Calculated properties

Be2CuInTe4 [I-42m] by DFT (r2SCAN) → Debye temperature from elastic constants 254.9 K